First-principles data

* YI$_3$ (yttrium iodide), free-standing 2D crystal: DFT (LDA) theoretical largest E$_g$ near the Fermi energy 1.939 eV, theoretical occupied-unoccupied gap 1.939 eV
* K2TaSnO6 in Fm-3m, In substituting for Sn, 1 in 4: HISS N(E) within ~0.4 eV of E$_F$ 0.483 states/eV per atom
* Y$_2$BiTe (yttrium bismuth telluride) in R-3m, (11-20)-oriented surface, 8.7 Å thick layer: DFT-r2SCAN γ$_{surf}$ 0.88 J m⁻²
* L12 CrNi$_3$ in Pm-3m, neutral interstitial oxygen (O$_\text{i}$), 32-atom simulation cell: PBEsol+DMFT largest screened d-shell local moment in the paramagnetic phase 3.069 Bohr magnetons, highest instantaneous on-site magnetic moment of the d electrons 3.450 Bohr magnetons
* (010) Cu₂ZnGeS₂Se₂ surface in Pmn2₁, No. 31, thickness t = 13.2 Å: DFT-PBEsol EA 4.30 eV
* Rh$_3$Zn$_2$Al intermetallic in Cmmm: DFT-PBEsol K$_0$ 206 GPa
* RbSe in P31m, Bi substituting for Se (site 2 of 2), 1 in 18: DFT-r2SCAN total spin moment per cell 1 Bohr magnetons, highest spin magnetic moment among all atomic sites 0.315 Bohr magnetons
* CaB$_2$NbO$_6$ in R-3, neutral calcium vacancy (V$_\text{Ca}$), 40-atom simulation cell: r²SCAN-L N(E) within ~0.4 eV of E$_F$ 0.485 states/eV per atom